Calculated properties

r2SCAN gives an ordinary Si-Si bond in the interfacial region of SiO2 on relaxed Si0.25Ge0.75(001) (0.7 Å into the Si0.25Ge0.75 from interface 2, total charge 0, reaction: Si-Si + NH3 → Si-NH2 + H-Si) (remark: one path at one site in one model; an end point may not be fully relaxed; the path dips below its start; not checked against measurements) a relative energy of the initial state (zero: separated neutral site and NH3 gas molecule) of 0.49 eV.